compound  space group  system  method  volumetric change [%]
tetragonal ScAlN2  P4/mmm  at 3 GPa  hybrid DFT (HSE06)  -1.234